Computed values

Formula; Symmetry; Method; Result
Ba4PbSe5; I4, #79; r²SCAN+rVV10; "formation energy relative to the convex hull 10 meV per atom; E_coh 4.59 eV/atom; theoretical density 5.48 g/cm^3; formation energy E_f calculated with spin–orbit coupling (SOC) -2.019 eV/atom"
Ca9Fe2N8; C2/m; DFT-HSE06; calculated band gap E_g 0.29 eV
Sc7Pt2Se2; Imm2, #44; DFT-r2SCAN; net spin moment μ_S from a spin-orbit calculation 0.54 μB per formula unit
Ti3V2Zn; P4/mmm, #123; DFT-r2SCAN; "σ_abs/V for a small spherical nanoparticle in water at λ = 400–700 nm 12 μm²/μm³; σ_abs/V for a small spherical nanoparticle in water at λ = 700–1350 nm 4.7 μm²/μm³"
Ca2Pd5InGe2; P4/mbm, #127; DFT-r2SCAN; "interband imaginary permittivity ε″ at 0.5 eV 68; interband imaginary permittivity ε″ at 0.75 eV 63; interband imaginary permittivity ε″ at 1 eV 30; interband imaginary permittivity ε″ at 1.25 eV 24; interband imaginary permittivity ε″ at 1.5 eV 17; interband imaginary permittivity ε″ at 2 eV 11"
BaCoPuO6; P-31c, #163; r²SCAN+U shifted to the HSE06 gap; "refractive index extrapolated to infinite wavelength 2.24; clamped-ion dielectric permittivity ε(∞) 5.03; n(589 nm) 2.40; Δn(λ → ∞) 0.205; Δn at 589 nm 0.261; photon energy hν at the 1 per micron onset of direct absorption 2.67 eV"
Sc4GeBiSe2; P2/m; DFT-r2SCAN; "optical reflectivity R at 450 nm 38 %; optical reflectivity R at 550 nm 42 %; optical reflectivity R at 633 nm 42 %; optical reflectivity R at 650 nm 42 %"
PdBrCl; P21/c, #14; DFT-HSE06; calculated band gap E_g 2.25 eV